According to r2SCAN, SrHOI (space group C2/m) has a mean distance from the I site to its 2 nearest neighbours of 3.107 Å.